Within DFT-HSE06, SrN$_2$ (C2/c, #15) is found to have a calculated energy gap of 0.00 eV.

B$_2$NP (Pmn2$_1$, #31) was studied in DFT-PBEsol, where its calculated energy gap equals 0.18 eV.

Within rigid-ion Morse (force field), CaZrO3 (R-3) is found to have a frequency of the lowest Γ-point optical mode (negative values denote imaginary frequencies) of 212.7 cm-1.

Within DFT-r2SCAN, Rb5NaSOTe (P4mm) is found to have a heat of formation of -1.13 eV atom⁻¹.

Within PET-OMat-S (machine-learned potential), RuPdSi (F$\bar{4}$3m, #216) is found to have a polycrystalline longitudinal sound velocity of 5.608 km/s, a S-wave velocity of the polycrystalline material of 2.747 km/s and a Θ$_D$ (elastic) of 371.6 K.

AlCu (P6/mmm, #191) (+2.4% uniaxial strain along [1-100]) was studied in DFT-HSE06, where its density of electronic states g(E) within roughly 0.2 eV on either side of the Fermi level equals 0.253 states/eV per atom and its applied uniaxial stress (σ > 0 for tension) equals 2.892 GPa.

GaAl$_6$N$_3$P$_4$ (R3m, #160) was studied in DFT-r2SCAN, where its average volume per atom equals 16.0 A^3/atom.

Within DFT-HSE06, Li$_3$SbSe$_3$S (Cm, #8) is found to have a highest Γ-point phonon frequency of the simulation cell of 370.2 cm-1 and a mixing enthalpy with respect to I$\bar{4}$2m Li$_3$SbS$_4$ and I$\bar{4}$2m Li$_3$SbSe$_4$ of 1.294 meV per atom.

Sr2AsI (R-3m) (-1.5% uniaxial strain along [1-100]) was studied in CHGNet 0.3.0+D3(BJ) (machine-learned potential), where its average volume per atom equals 33.8 A^3/atom.

Within DFT-HSE06, ZrSSe (P2$_1$/m, #11) is found to have a calculated minimum direct band gap of 1.500 eV.

Fr3LaF6 (I4/m) was studied in PET-MAD-S 1.6+D3(BJ) (machine-learned potential), where its frequency of the lowest Γ-point optical mode (negative values denote imaginary frequencies) equals 13.88 cm-1.

Cs$_2$CaI$_4$ (I4/mmm, #139) (+1.6% biaxial strain in the (001) plane, other dimensions held) was studied in DFT-PBEsol, where its strain energy equals 2.362 meV per atom and its avg. in-plane stress (+ = tension) equals 0.458 GPa.

Within r²SCAN0, Ba$_2$ScNaO$_4$ (P4/mmm, #123) is found to have a calculated minimum direct band gap of 2.812 eV.

SrCuFeB2 (I-4m2) was studied in SevenNet-l3i5 (machine-learned potential), where its heat of formation equals 0.04 eV atom⁻¹.

Within DFT-PBEsol, LaRu$_2$In$_2$B (P4/mmm, #123) is found to have a density of electronic states g(E) within roughly 0.2 eV on either side of the Fermi level of 0.354 states/eV per atom, a VRH shear modulus G of 86.50 GPa, a Hill-averaged Young's modulus of 214.2 GPa, an elastic modulus C$_{11}$ of 298.4 GPa, an elastic modulus C$_{12}$ of 75.68 GPa and an elastic modulus C$_{13}$ of 69.60 GPa.

Within WC, half-Heusler ZrPtSn (-1.5% uniaxial strain along [001]) is found to have a strain energy of 2.519 meV per atom and an applied uniaxial stress (σ > 0 for tension) of -2.408 GPa.